Calculated properties

compound & space group & system & functional & remark & result \\
\hline
CoCp2 adsorbed on bare Si(100), with buckled dimers (p(2×2)) & - & coverage 0.85 per nm², intact & r²SCAN+rVV10 & partly dissociated, with a bond stretched by over 18% & adsorption-induced deformation energy of the surface 0.45 eV; adsorbate distortion energy 2.81 eV; interaction energy of adsorbate and substrate frozen in their adsorbed geometries -5.73 eV; nonlocal dispersion contribution to the adsorption energy -0.53 eV \\
monoclinic (P21/c) Hf0.5Zr0.5O2 with Nb on 12.5% of the cation sites and N on 6.25% of the anion sites & - & stress-free, one quasi-random Hf14Zr14Nb4O60N4 cell & r²SCAN & not checked against measurements & direction-averaged optical permittivity 5.15 \\
amorphous Ga2O3 & - & O atom (neighbours Ga at 1.85 Å (which has 4 O), Ga at 1.85 Å (4 O), Ga at 1.93 Å (5 O)), defect-free, quenched sample 3, 1 eV broadening, energy scale calibrated to ZnO's measured peak & r²SCAN with half a core hole & not checked against measurements; a learned potential made the glass & O K-edge absorption cross section at the 1st of 4 peaks 1.04 Mb; absolute height of the 2nd of 4 peaks in the oxygen K-edge absorption spectrum 1.17 Mb; σ$_{abs}$ at the 3rd of 4 O K-edge peaks 1.17 Mb; oxygen K-edge X-ray absorption cross section at peak 4 of 4 0.69 Mb \\
the reaction MoO2Cl2* + Si* → MoO2Cl* + SiCl* on Mo(110) precovered with 16.9 Si per nm² & - & 1.12 nm² cell & harmonic transition-state theory on optB88-vdW//rev-vdW-DF2 & the same calculation in rev-vdW-DF2 missed its lab check on clean surfaces' barriers; the surface itself rearranges & base-10 logarithm of the per-site reverse rate constant in s⁻¹ at 300 °C and unit coverages -1.8 \\
clean (110) surface of NiAl & - & Si atom (bonded to F and 3 C) of intact adsorbed SiMe3F, coverage 1.08 × 10¹⁴ cm⁻² & PBEsol ΔSCF on r²SCAN+rVV10 geometries & its lab check passed, but had no case like this; the hole is probably overscreened in this small cell & E$_B$(Si 2p3/2) (E$_F$ = 0, calibrated to one experimental line) 102.05 eV \\
single titanium adatom on a bare ZrN(100) surface & - & without surface reaction & r²SCAN+rVV10 & this method missed its lab check & adatom adsorption energy vs. free atom, sign chosen so that positive means bound 3.16 eV \\
amorphous GaZnO_x (Ga/Zn = 1/5) & - & Zn atom (bonded to 4 O at 1.95 to 2.06 Å), undefected host, quenched structure no. 1 & r²SCAN & such values missed their lab check; a learned potential made the glass & C_Q (e²qQ/h) of ⁶⁷Zn 15.6 MHz; EFG tensor asymmetry 0.75 \\
reaction SiI2OH* → SiI2* + OH* on CsCl-type RuSi(110) & - & - & non-spin-polarized r²SCAN+rVV10//rev-vdW-DF2 in VASP & the same calculation in rev-vdW-DF2 missed its lab check; these minima needn't be the lowest & activation barrier of the forward step, referenced to the local minimum just before the saddle point 1.197 eV; transition-state energy relative to the local minimum just after it on the reaction path 0.146 eV \\
LaRu$_2$Si$_2$ & No. 139 & r²SCAN geometry & r²SCAN with spin–orbit coupling & - & average carrier speed at the Fermi level 5.95 ×10⁵ m/s \\
isolated neutral In–Pt atom pair & - & lowest-energy state found, separate α and β spatial orbitals & scalar-relativistic ωB97M-V & unlike r2SCAN's & 2M_S at R = 0.5 Å 3 \\
gaseous Fe(thd)2 & - & thd: 2,2,6,6-tetramethyl-3,5-heptanedionato & r²SCAN-D4//PBE0-D3(BJ) & - & E(triplet) − E(quintet) 42.9 kJ/mol \\
the reaction Ru(Me-amd)2(CO)2* → Ru(Me-amd)(CO)2* + Me-amd* on Ru(10-11) & - & Me-amd: N,N'-dimethylacetamidinate & harmonic transition-state theory on r²SCAN+rVV10//rev-vdW-DF2 & the same calculation in rev-vdW-DF2 missed its lab check on barriers; a lower path, on which other bonds change too, may exist & log10 of the forward rate constant in s⁻¹ at 200 °C 11.2; log10 of the forward rate constant in s⁻¹ at 300 °C 11.5; log10 of the forward rate constant in s⁻¹ at 400 °C 11.8; base-10 logarithm of the per-site reverse rate constant in s⁻¹ at 300 °C and unit coverages -0.2; log10 of the reactive sticking coefficient at 300 °C 0.0 \\